Al2In2PAs3 (space group C2/m), biaxially strained by +3.6% in the (001) plane by DFT-PBEsol → density of states within about 0.2 eV of the Fermi energy 0.411 states/eV per atom, strain-induced change in total energy 21.17 meV atom⁻¹, direction-averaged in-plane stress σ_ip (positive for tension) 4.594 GPa
AgZnSn (space group P63mc) by DFT (LDA) → density of states within about 0.2 eV of the Fermi energy 0.473 states/eV per atom